crystal; space group; system; functional; result
Sn2CGe; Pmm2, orthorhombic; at 3 GPa; DFT (LDA); "DOS near EF (about ±0.2 eV) 0.276 states/eV per atom; average band velocity magnitude at EF 8.214 10⁵ m/s"
In2AlAsSb2; P3m1, trigonal; -; DFT-PBE; DOS near EF (about ±0.2 eV) 0.043 states/eV per atom
VMoN2; R-3m, rhombohedral; on the lattice of ZrMoN2; WC; "DOS near EF (about ±0.2 eV) 1.010 states/eV per atom; average band velocity magnitude at EF 2.730 10⁵ m/s; spin polarization near the Fermi level 46.29 %; largest on-site spin moment 1.464 μ_B"
Nb6TlIn; Pm-3, cubic; on the lattice of Nb6CdIn; DFT-PBE; DOS near EF (about ±0.2 eV) 1.463 states/eV per atom
Co8GeN; P-42m, tetragonal; -; PBE+D2; "DOS near EF (about ±0.2 eV) 1.040 states/eV per atom; spin polarization near the Fermi level -35.82 %; largest on-site spin moment 1.323 μ_B"
L21 MnNi2Si; -; -; DFT-PBE; "DOS near EF (about ±0.2 eV) 0.650 states/eV per atom; average band velocity magnitude at EF 4.218 10⁵ m/s; spin polarization near the Fermi level -29.10 %; largest on-site spin moment 3.667 μ_B"
GaAl; R-3m, rhombohedral; +3% shear strain between [1-100] and [0001]; DFT-PBEsol; "DOS near EF (about ±0.2 eV) 0.413 states/eV per atom; average band velocity magnitude at EF 14.08 10⁵ m/s; E_strain 0.265 meV per atom; τ 0.118 GPa"
TaSSe; -; sheet, on the lattice of MoSSe; DFT-r2SCAN; DOS near EF (about ±0.2 eV) 0.770 states/eV per atom